Calculated properties

1. Mn2Fe2Ru (space group C2/m): r²SCAN Mn-3d N(EF) per eV per Mn atom 0.36, Fe-3d N(EF) per eV per Fe atom 0.50, Ru-4d N(EF) per eV per Ru atom 0.72
2. Sc4Rh5Cu (space group P4/mmm): r²SCAN Sc-3d N(EF) per eV per Sc atom 0.25, Rh-4d N(EF) per eV per Rh atom 0.34, Cu-3d N(EF) per eV per Cu atom 0.27
3. NiCu2Au4 (space group I4/mmm): r²SCAN Ni-3d N(EF) per eV per Ni atom 0.94, Cu-3d N(EF) per eV per Cu atom 0.13, Au-5d N(EF) per eV per Au atom 0.092
4. La12Ru6Sn (space group Im-3): r²SCAN La-5d N(EF) per eV per La atom 0.81, La-4f N(EF) per eV per La atom 0.088, Ru-4d N(EF) per eV per Ru atom 0.62, Sn-5s N(EF) per eV per Sn atom 0.039, Sn-5p N(EF) per eV per Sn atom 0.59